Computed values

Calculations on the (0001) facet of Nb4W3 (R-3m, no. 166) (13.0 Å film) with HISS+SOC (remark: doubtful: it includes the strain energy of another functional's geometry) yield a surface energy γ of 3.6 J/m2.
Calculations on the (10-10) facet of Mn2AlO6 (P-31m, no. 162) (16.3 Å film) with hybrid DFT (HSE06) (remark: doubtful: it includes the strain energy of another functional's geometry) yield a surface energy γ of 1.7 J/m2.
With DFT (r2SCAN), we obtain for the (111) surface of Cs2CeI6 (Fm-3m) (6.8 Å film) (remark: doubtful: it includes the strain energy of another functional's geometry) a surface energy γ of 0.1 J/m2.
With DFT (r2SCAN), we obtain for the (110) facet of CrMn2Si (Fm-3m, no. 225) (9.8 Å film) (remark: doubtful: it includes the strain energy of another functional's geometry) a surface energy γ of 2.0 J/m2.